According to GGA-PBEsol, the (100) surface of ThPt2B2C [I4/mmm] (5.7 Å film) has a surface energy of 2.26 J/m². At the GGA-PBEsol level, V$_{2}$OH$_{2}$F$_{2}$ [No. 15] (remark: doubtful: the cell and its end members may not have kept one structure) shows an energy of mixing from V2OF4 and V2OH4 in the C2/c structure of 147.6 meV/atom.